{"formula": "CTaV", "sg": "#156", "xc": "r2SCAN", "volume-normalised absorption cross-section of a small spherical particle in water over 400–700 nm [μm²/μm³]": 11, "volume-normalised absorption cross-section of a small spherical particle in water over 700–1350 nm [μm²/μm³]": 4.4}
{"formula": "Ga₃HfY", "sg": "#63", "xc": "r2SCAN", "volume-normalised absorption cross-section of a small spherical particle in water over 400–700 nm [μm²/μm³]": 15, "volume-normalised absorption cross-section of a small spherical particle in water over 700–1350 nm [μm²/μm³]": 6.3}
{"formula": "MgSb₂Sr", "sg": "#62", "xc": "r2SCAN+rVV10", "volume-normalised absorption cross-section of a small spherical particle in water over 400–700 nm [μm²/μm³]": 11, "volume-normalised absorption cross-section of a small spherical particle in water over 700–1350 nm [μm²/μm³]": 3.8}
{"formula": "VFe4Pt", "sg": "F-43m", "xc": "r2SCAN", "volume-normalised absorption cross-section of a small spherical particle in water over 400–700 nm [μm²/μm³]": 12, "volume-normalised absorption cross-section of a small spherical particle in water over 700–1350 nm [μm²/μm³]": 3.7}
{"formula": "Co₂Ge₂Sc", "sg": "#139", "xc": "r2SCAN", "volume-normalised absorption cross-section of a small spherical particle in water over 400–700 nm [μm²/μm³]": 14, "volume-normalised absorption cross-section of a small spherical particle in water over 700–1350 nm [μm²/μm³]": 6.9}
{"formula": "NiVZn₂", "sg": "#99", "xc": "r2SCAN", "volume-normalised absorption cross-section of a small spherical particle in water over 400–700 nm [μm²/μm³]": 11, "volume-normalised absorption cross-section of a small spherical particle in water over 700–1350 nm [μm²/μm³]": 4.4}
{"formula": "GaNi", "sg": "#191", "xc": "r2SCAN", "volume-normalised absorption cross-section of a small spherical particle in water over 400–700 nm [μm²/μm³]": 21, "volume-normalised absorption cross-section of a small spherical particle in water over 700–1350 nm [μm²/μm³]": 3.2}
{"formula": "CrIrMn₂", "sg": "#123", "xc": "r2SCAN", "volume-normalised absorption cross-section of a small spherical particle in water over 400–700 nm [μm²/μm³]": 11, "volume-normalised absorption cross-section of a small spherical particle in water over 700–1350 nm [μm²/μm³]": 4.6}
{"formula": "Ir₃Mo₄Rh₂", "sg": "#12", "xc": "r2SCAN", "volume-normalised absorption cross-section of a small spherical particle in water over 400–700 nm [μm²/μm³]": 7.5, "volume-normalised absorption cross-section of a small spherical particle in water over 700–1350 nm [μm²/μm³]": 2.7}
{"formula": "GaLaPt₂Si", "sg": "#129", "xc": "r2SCAN", "volume-normalised absorption cross-section of a small spherical particle in water over 400–700 nm [μm²/μm³]": 21, "volume-normalised absorption cross-section of a small spherical particle in water over 700–1350 nm [μm²/μm³]": 6.1}
{"formula": "HfPd₂Si₂", "sg": "#139", "xc": "r2SCAN", "volume-normalised absorption cross-section of a small spherical particle in water over 400–700 nm [μm²/μm³]": 18, "volume-normalised absorption cross-section of a small spherical particle in water over 700–1350 nm [μm²/μm³]": 7.3}
{"formula": "C₂Sc₃Sn₂Zr", "sg": "#156", "xc": "r2SCAN", "volume-normalised absorption cross-section of a small spherical particle in water over 400–700 nm [μm²/μm³]": 16, "volume-normalised absorption cross-section of a small spherical particle in water over 700–1350 nm [μm²/μm³]": 5.0}
{"formula": "IrK₂LuO₆", "sg": "#225", "xc": "r2SCAN", "volume-normalised absorption cross-section of a small spherical particle in water over 400–700 nm [μm²/μm³]": 37, "volume-normalised absorption cross-section of a small spherical particle in water over 700–1350 nm [μm²/μm³]": 7.9}
{"formula": "Pd3Cu7", "sg": "C2/m", "xc": "r2SCAN", "volume-normalised absorption cross-section of a small spherical particle in water over 400–700 nm [μm²/μm³]": 20, "volume-normalised absorption cross-section of a small spherical particle in water over 700–1350 nm [μm²/μm³]": 4.7}
{"formula": "Au₂LaPdZn₂", "sg": "#65", "xc": "r2SCAN", "volume-normalised absorption cross-section of a small spherical particle in water over 400–700 nm [μm²/μm³]": 25, "volume-normalised absorption cross-section of a small spherical particle in water over 700–1350 nm [μm²/μm³]": 4.7}
{"formula": "ordered Fe₃Ga₀.₅Al₀.₅", "sg": "#123", "xc": "r2SCAN", "volume-normalised absorption cross-section of a small spherical particle in water over 400–700 nm [μm²/μm³]": 15, "volume-normalised absorption cross-section of a small spherical particle in water over 700–1350 nm [μm²/μm³]": 3.1}